formula, symmetry, system, method, remark, result
Ni3GeSi2, Pm, -1% uniaxial strain along [001], r2SCAN, -, electronic DOS in a window of about ±0.4 eV centered on the Fermi energy 0.296 states/eV per atom
SnGe6Pb, Pm, "+2% biaxial strain parallel to (100), zero out-of-plane strain", r2SCAN, doubtful, electronic DOS in a window of about ±0.2 eV centered on the Fermi energy 0.089 states/eV per atom